Calculated properties

supported Ni_6 cluster on a single layer of MoSe<sub>2</sub>, unreacted on the surface by r2SCAN+rVV10 (remark: this method missed its lab check; the flat form isn't level) → energy of the heaped or upright form less the flat-lying form -1.04 eV
silyl-transfer reaction SiH<sub>2</sub>I<sub>2</sub> + Si<sub>2</sub>H<sub>6</sub> → SiH<sub>3</sub>SiH<sub>2</sub>I + SiH<sub>3</sub>I in the gas phase by ωB97X-D3(BJ) → activation entropy at 298 K and 1 bar relative to the separated reactants on the singlet surface -165.2 J/(mol K), ΔZPE‡ (singlet, relative to separated reactants) 7.2 kJ/mol
rock salt AlN with Li on 4.17% of the cation sites and V on 4.17% of the cation sites, stress-free, one quasi-random Al44Li2V2N48 cell by DFT-PBEsol (remark: not checked against measurements) → lattice parameter a 4.054 Å
quartz-type GeO<sub>2</sub>, B<sub>Ge</sub> center, lowest formation energy configuration for each q by DFT (r2SCAN) (remark: not checked against measurements) → (0/1-) charge transition level above the VBM 1.15 eV, pressure coefficient of the (0/-1) transition level relative to the valence band maximum -53 meV/GPa, d(E<sub>C</sub> − E<sub>T</sub>)/dp, 0/-1 level 95 meV/GPa
HCOOH* → HCOO* + H* on EtCp-precovered Ru(0001) (1.9 EtCp/nm²), in-plane cell area 1.59 nm² by harmonic transition-state theory on rev-vdW-DF2 (remark: this method missed its lab check on clean surfaces' barriers) → 200 °C forward rate constant, log10(k/s⁻¹) 13.0, 300 °C forward rate constant, log10(k/s⁻¹) 13.1, 400 °C forward rate constant, log10(k/s⁻¹) 13.1, base-10 logarithm of the per-site reverse rate constant in s⁻¹ at 300 °C and unit coverages 1.5
CoSi<sub>2</sub> (space group Fm-3m, cubic), substrate-free layer, 0.75 nm thick, parallel to the (110) plane, 4 atomic layers thick, top surface covered by an ordered hydrogen overlayer at 5 atoms nm⁻² by RPBE on rescaled r2SCAN geometries (remark: this method missed its lab check on elements' work functions) → mean work function φ (upper and lower surfaces) 4.82 eV
twofold-coordinated O with a dangling bond (bonded to two Al) near the a-Al<sub>2</sub>O<sub>3</sub>/monolayer-MoS<sub>2</sub> interface, within non-crystalline Al<sub>2</sub>O<sub>3</sub>, 1.2 Å from interface no. 1 by r2SCAN+rVV10 (remark: one site in one model; a metastable level in HSE06; the same calculation in HSE06 missed its lab check) → thermodynamic charge transition level ε(0/-1) relative to the valence band maximum of monolayer MoS<sub>2</sub> 0.14 eV
amorphous InGaZnO<sub>4</sub> (a-InGaZnO<sub>4</sub>), O atom (bonded to 2 In and 2 Zn; 3.27 Å from the defect) at an O vacancy (charge +2; the missing O was bonded to 2 In, 1 Ga and 1 Zn; nearest metals Ga at 2.1 Å, In at 2.4 Å, Zn at 2.6 Å, In at 2.8 Å and Zn at 3.2 Å) by HSE06 on r2SCAN geometries (remark: such values missed their lab check; a learned potential made the glass; includes a lasting rearrangement of the glass) → ¹⁷O C_Q 2.18 MHz
metathesis reaction ZrCl<sub>4</sub> + AlH(CH<sub>3</sub>)<sub>2</sub> → ZrHCl<sub>3</sub> + Al(CH<sub>3</sub>)<sub>2</sub>Cl in the gas phase by ωB97X-D3(BJ) → entropy of reaction at 298 K and 1 bar 13.9 J/(mol K), ΔZPE_rxn 0.7 kJ/mol
amorphous In-Ga-Zn oxide (In:Ga:Zn = 3:1:1), O atom (bonded to 3 In at 2.01 to 2.15 Å), defect-free, quenched sample 4 by LAK on r2SCAN geometries (remark: such values missed their lab check; a learned potential made the glass) → ¹⁷O C_Q 5.36 MHz
zinc-blende InAs, Si<sub>i</sub> center, N<sub>defect</sub> = 1e20 cm^-3, charge state +2, free-carrier scattering omitted by HSE06 (partly with r2SCAN force constants) + T-matrix and Boltzmann transport (remark: the same calculation in r2SCAN missed its lab check on dopants that give free carriers; the defect's scattering is probably a little low) → mean defect scattering rate of 0.5 THz phonons 0.020 ns⁻¹, mean defect scattering rate of 1 THz phonons 1.3 ns⁻¹, mean defect scattering rate of 1.5 THz phonons 40 ns⁻¹, mean defect scattering rate of 2 THz phonons 89 ns⁻¹
gas-phase dissociative ionization e⁻ + i-C3F7I → CF3CFICF2 + F⁺ + 2 e⁻, parent molecule: heptafluoro-2-iodopropane by B2GP-PLYP-D3(BJ)//ωB97X-D3(BJ) (remark: this method's mean absolute error is over its lab check's limit) → 0 K thermochemical limit for the reaction 22.41 eV